First-principles data

* La3Rh2In3 (P31m), neutral In-on-Rh antisite, 24-atom cell, from the pure elements: PET-OMAD-S (machine-learned potential) formation energy E_f 0.78 eV
* Ag1 Ga1 Se4 Zn2 (No. 6), S substituting for Se (SSe) (next to 1 Ga and 3 Zn), substituted fraction x = 1/16: r2SCAN+SOC (remark: doubtful: it includes the strain energy of another functional's geometry) substitution energy -0.08 eV
* ScTeSe4 (C2/m), sheet, 3 layers: mBEEF (remark: doubtful: the cells may differ in a second way, such as a distortion that only some of them made, so their differences needn't come from the stated change) density of states N(E) averaged over approximately E_F ± 0.2 eV 0.281 states/eV per atom
* Al1 Hf2 (No. 194): DFT-r2SCAN density of states N(E) averaged over approximately E_F ± 0.4 eV 0.794 states/eV per atom, Hill-averaged shear modulus G_H 66.57 GPa, polycrystalline Young's modulus (Hill) 168.2 GPa, c11 210.6 GPa, c12 106.1 GPa, c13 52.08 GPa